We ran r²SCAN on Fe in an interstitial position in La15Ni8O32 in Cm and found that its partial atomic volume of a single added Fe atom is 20.8 Å3 and its net cell magnetic moment change ΔM for one added Fe atom is -2 Bohr magnetons.

We ran r²SCAN on Fe in an interstitial position in low-temperature Ru2Ge3 and found that its partial atomic volume of a single added Fe atom is 13.4 Å3 and its net cell magnetic moment change ΔM for one added Fe atom is 2 Bohr magnetons.

We ran r²SCAN on interstitial Fe in rutile TiO2 in P42/mnm and found that its partial atomic volume of a single added Fe atom is 10.6 Å3 and its net cell magnetic moment change ΔM for one added Fe atom is 2.65 Bohr magnetons.

We ran r²SCAN on Fe in an interstitial position in TaW in Fd-3m and found that its partial atomic volume of a single added Fe atom is 18.7 Å3 and its net cell magnetic moment change ΔM for one added Fe atom is 0.00 Bohr magnetons.

When Fe in an interstitial position in Cd3Se2S in Cc is calculated with r²SCAN+rVV10, the partial atomic volume of a single added Fe atom is 22.6 Å3 and the net cell magnetic moment change ΔM for one added Fe atom is 3.1 Bohr magnetons.

When Fe in an interstitial position in ordered In0.75Al0.25N in Cm is calculated with r²SCAN, the partial atomic volume of a single added Fe atom is 20.2 Å3 and the net cell magnetic moment change ΔM for one added Fe atom is 3.04 Bohr magnetons.